Computed values

We ran one-shot HSE06 on r²SCAN+rVV10 orbitals and geometries on a freestanding HfO2 membrane with (010) faces and 6 cation layers, derived from the antipolar orthorhombic Pbca polymorph (planes indexed using lattice constants 10.0, 5.2, 5.0 Å, surface oxygen replaced by NH, 2 on each face of the 50 Å² cell) (remark: not checked against measurements; sensitive to the arrangement of H; the k-mesh can miss a band edge) and found that its electron affinity (from the bulk band edge, mean of both faces) is 2.53 eV.